First-principles data

1. B5N3PAs in Imm2, +4.5% biaxial strain in the (100) plane: DFT (PBEsol) lowest optical phonon at the zone centre (negative if imaginary) 115.0 cm⁻¹
2. Ga2S2Te in I4_1md, No. 109: MS2 computed smallest direct gap 2.617 eV
3. HfPdCoSi2 in I-4m2, No. 119: DFT (PBEsol) (remark: without LO-TO splitting) highest zone-center phonon frequency 550 cm⁻¹
4. Pd2Pt3Ag4 in Fmm2, No. 42: LAK density of states within about 0.4 eV of the Fermi level 0.625 states/eV per atom